First-principles data

Crystal, Space group, Functional, Remark, Result
K3HS2O8, C2/c, r2SCAN meta-GGA, -, n(O 2p) per atom summed over filled states 4.9; normalized first moment of the occupied O 2p projected density of states about the VBM -2.57 eV
hexagonal Y6CuBi2, No. 189, r2SCAN+rVV10, -, net magnetization 0.25 T; spin polarization at the Fermi level 37 %
LaPd4Sb2, P42/mnm, r2SCAN meta-GGA, "metallic, and in good metals electrons carry most of the heat", bulk/shear modulus ratio 3.16; longitudinal wave velocity 4.21 km/s; transverse elastic wave velocity v_t 1.99 km/s; average acoustic velocity 2.24 km/s; Debye temperature 245 K; minimum lattice thermal conductivity 0.62 W/(m K)
Ca2PtAs2, C2/m, r2SCAN meta-GGA, -, imaginary part of the interband dielectric function at 0.5 eV 7.4; imaginary part of the interband dielectric function at 0.75 eV 11; imaginary part of the interband dielectric function at 1 eV 12; imaginary part of the interband dielectric function at 1.25 eV 13; imaginary part of the interband dielectric function at 1.5 eV 12; imaginary part of the interband dielectric function at 2 eV 12